DFT results

We ran r2SCAN on a (20-1)-oriented Al<sub>5</sub>LiSb<sub>4</sub>Te<sub>2</sub> surface (No. 5) and found that its specific surface energy is 0.45 J/m^2.
We ran r2SCAN on a (100)-oriented Be<sub>2</sub>CdSe<sub>3</sub> surface (No. 43) and found that its specific surface energy is 0.39 J/m^2.
When a (01-12)-oriented La<sub>2</sub>PbO<sub>4</sub> surface (No. 166) is calculated with r2SCAN (remark: perhaps lowered by a distortion), the specific surface energy is 0.51 J/m^2.
We ran r2SCAN on a (101)-oriented GaNi<sub>2</sub>Si<sub>2</sub> surface (No. 139) (NM calculation) (remark: perhaps lowered by a distortion) and found that its specific surface energy is 0.50 J/m^2.
When the (51-5) facet of graţianite (MnBi<sub>2</sub>S<sub>4</sub>) is calculated with r²SCAN+rVV10, the specific surface energy is 0.57 J/m^2.
We ran r²SCAN+rVV10 on the (100) surface of Mg2HfSn2Se8 (C2/m) and found that its specific surface energy is 0.43 J/m^2.
We ran r2SCAN on a (100)-oriented FeTa<sub>4</sub>Si surface (No. 124) and found that its specific surface energy is 2.91 J/m^2.
We ran r²SCAN+rVV10 on a (111)-oriented Sn<sub>2</sub>Pm<sub>2</sub>O<sub>7</sub> surface (No. 227) (remark: may be polar) and found that its specific surface energy is 1.90 J/m^2.
When a (001)-oriented MoNbN<sub>3</sub> surface (No. 63) is calculated with r2SCAN, the specific surface energy is 1.37 J/m^2.
When a (10-12)-oriented La<sub>2</sub>BaGeSe<sub>2</sub> surface (No. 164) is calculated with r²SCAN+rVV10, the specific surface energy is 0.63 J/m^2.
When a (100)-oriented Sn<sub>4</sub>Rh<sub>3</sub>Rb<sub>3</sub>O<sub>14</sub> surface (No. 1) is calculated with r2SCAN (remark: may be polar), the specific surface energy is 0.85 J/m^2.
We ran r²SCAN+rVV10 on a (01-12)-oriented COS surface (No. 160) and found that its specific surface energy is 0.16 J/m^2.
We ran r2SCAN on the (102) surface of Y9Co8Ga2Al5 (Pm) and found that its specific surface energy is 1.13 J/m^2.
We ran r2SCAN on a (100)-oriented AlPd<sub>7</sub>Ca<sub>2</sub> surface (No. 123) and found that its specific surface energy is 1.39 J/m^2.
When a (001)-oriented Al<sub>3</sub>Li<sub>3</sub>SiTe<sub>4</sub>Se<sub>4</sub> surface (No. 3) is calculated with r²SCAN+rVV10, the specific surface energy is 0.66 J/m^2.
We ran r2SCAN on a (001)-oriented Cd<sub>3</sub>Mg<sub>4</sub>Se<sub>2</sub>S<sub>5</sub> surface (No. 119) (remark: may be polar) and found that its specific surface energy is 1.63 J/m^2.
When a (10-13)-oriented Ru<sub>2</sub>SrBa<sub>2</sub>KO<sub>9</sub> surface (No. 194) is calculated with r2SCAN, the specific surface energy is 0.78 J/m^2.
We ran r2SCAN on a (010)-oriented WV surface (No. 74) and found that its specific surface energy is 3.17 J/m^2.
When a (210)-oriented Pt<sub>2</sub>Ni surface (No. 62) is calculated with r2SCAN, the specific surface energy is 1.72 J/m^2.
When a (10-10)-oriented Be<sub>3</sub>HgI<sub>6</sub> surface (No. 148) is calculated with r²SCAN+rVV10, the specific surface energy is 0.20 J/m^2.
We ran r2SCAN on a (111)-oriented ordered Sn<sub>0.25</sub>Ge<sub>0.75</sub> surface (No. 115) and found that its specific surface energy is 0.93 J/m^2.
When the (10-11) surface of Ni6GeP2 (P-62c) (no spin) is calculated with r2SCAN, the specific surface energy is 1.31 J/m^2.
We ran r2SCAN on a (0001)-oriented Nb<sub>3</sub>K<sub>2</sub>O<sub>6</sub> surface (No. 193) and found that its specific surface energy is 0.48 J/m^2.
We ran r2SCAN on the (001) facet of orthorhombic RbSrCl₃ (Pnma, orthorhombic) and found that its specific surface energy is 0.29 J/m^2.